| crystal | space group | method | energy of formation [eV per atom] |
|---|---|---|---|
| Li1 S4 Ti3 | #164 | DFT (r2SCAN) | -1.61 |
| Br5 Sn2 Tl1 | #140 | r2SCAN+rVV10 | -0.89 |
| C2 Mo1 Ti1 | #141 | DFT (r2SCAN) | -0.50 |
| CuAu-I ordered InGaAs2 | P-4m2 | DFT (r2SCAN) | -0.40 |
| Bi1 Mg1 Pt1 | #216 | r2SCAN+rVV10 | -0.57 |
| O1 Ti1 V3 | #99 | DFT (r2SCAN) | -1.13 |
| S2 Se2 V1 W2 | #2 | r2SCAN+rVV10 | -0.67 |
| B1 C2 Si1 | #115 | DFT (r2SCAN) | 0.23 |
| Ag1 Br5 Hg4 | #44 | r2SCANh | -0.48 |
| CuTi6Nb3O20 | C2 | hybrid DFT (HSE06) | -2.88 |
| Hg1 O8 Tc2 | #147 | vdW-DF3-opt2 | -1.28 |
| ScTa4C4 | I4/m | DFT-PBEsol | -0.76 |
| Ag2 Ge1 Mg1 Te4 | #82 | r2SCAN+rVV10 | -0.29 |
| Ag3Ge5As6 | I-43m | hybrid DFT (HSE06) | -0.04 |
| ThSn2N | P4/nmm | r2SCAN+rVV10 | -0.85 |
| C1 Cr3 V3 | #227 | DFT (r2SCAN) | -0.09 |